DFT results

A (11$\bar{2}$0)-oriented surface of Sn$_2$GeSTe$_2$ [P3m1] (slab thickness = 6.3 Å) was studied in r2SCAN, where its ionization potential (IP) equals 4.56 eV.

A H$_{i}^{×}$ center in wurtzite boron phosphide [P6$_3$mc] (72-atom supercell) was studied in r2SCAN (remark: doubtful), where its total magnetic moment per cell equals 1 μ_B.

Within HSE06, a Si$_{i}^{×}$ center in YScSi$_2$O$_7$ [C2/m] (44-atom supercell) is found to have a calculated largest energy gap near the Fermi level of 2.760 eV and a calculated HOMO-LUMO gap of 2.471 eV.

A Ge$_{Si}$ center in a sheet of SnSiTe (with 12.5% germanium) was studied in r2SCAN (remark: doubtful), where its electron work function equals 4.82 eV.

Within revPBE+D3(BJ), a 2D form of In$_3$Ga$_3$Se$_4$Te$_2$ [Cm] (1L) is found to have a m$_h$* (harmonic average over directions) of 0.278 m_0.

The (010) surface of Al4PAs2Sb [Cm] (10.2 Å film) was studied in SevenNet-0 (machine-learned potential), where its surface energy per unit area equals 0.56 J/m^2.

ordered InAlSe$_{1.5}$Te$_{1.5}$ [Pm] was studied in PBE+D3(BJ), where its average interlayer distance d equals 9.779 Å.

Within PBEsol, Tl$_3$Al$_3$P$_3$SbAs$_2$ [P31m] is found to have a density of 5.657 g cm⁻³, an average nearest-neighbor distance of 2.469 Å, an a-axis lattice constant of 7.239 Å, a lattice constant c of 6.847 Å, an average distance d$_{avg}$ from As to the 4 nearest atoms of 2.535 Å and an average distance d$_{avg}$ from Sb to the 4 nearest atoms of 2.715 Å.

AlGaH6 [Imma] was studied in rev-vdW-DF2 (remark: doubtful: it includes the strain energy of another functional's geometry), where its AlH$_3$–GaH$_3$ mixing energy (Fd$\bar{3}$m endmembers as reference) equals 14.10 meV per atom.

Within PBE+rVV10L, Mn$_3$FeRu$_2$As$_3$ [Amm2] is found to have a DOS within ~0.4 eV of E$_F$ of 0.569 states/eV per atom, a spin polarisation of the electronic states near the Fermi level of -33.62 % and a highest spin moment of any atom of 3.412 μ_B.

The (11-20) surface of Ge2SiC [P3m1] (5.3 Å film) was studied in LDA (remark: doubtful), where its electron work function equals 4.76 eV.

Within PBE, a Ga$_{Si}$ center (site 6 of 8) in GeSi$_2$ [Pm] (with 12.5% gallium) is found to have an a-axis lattice constant of 6.855 Å, a length of lattice vector b of 3.939 Å, a lattice constant c of 9.737 Å, an average bond length at the dopant site (4 nearest neighbors) of 2.464 Å and a volume change per atom of 1.724 %.

Within LDA, Na$_5$Ag$_3$Se$_4$ [P$\bar{4}$3m] is found to have a bulk modulus B$_0$ of 45 GPa.

Within PBE, iron disilicide (FeSi$_2$) [P4/mmm] is found to have an a-axis lattice constant of 2.703 Å and a lattice constant c of 5.139 Å. As measured, it has a = 2.69, c = 5.08 Å (ferdisilicite, tetragonal).

Mg$_2$TiSn$_3$O$_{10}$ [Cm] was studied in PBE (remark: doubtful), where its m$_h$* (harmonic average over directions) equals 2.742 m_0.

The (111) surface of CuAl3 [Pm-3m] (6.7 Å film) was studied in r2SCAN+rVV10 (remark: doubtful), where its DOS within ~0.2 eV of E$_F$ equals 0.374 states/eV per atom.